According to rVV10, ordered Zr0.5Ti0.5Se3 [Pm] has a formation energy of -0.9 eV per atom.